Formula	Case	Functional	Remark	¹⁷O C_Q [MHz]
InGaZnO<sub>4</sub> quenched into the amorphous state at 3 K ps⁻¹	O atom (bonded to 2 In and 1 Ga; 3.22 Å from the defect) at interstitial H (charge -1; as H on metal; nearest metals Ga at 1.6 Å, Zn at 2.0 Å, Ga at 2.7 Å, Ga at 2.8 Å and Zn at 3.0 Å)	HSE06 on r2SCAN geometries	such values missed their lab check; a learned potential made the glass; usually not the lowest form at this charge	5.13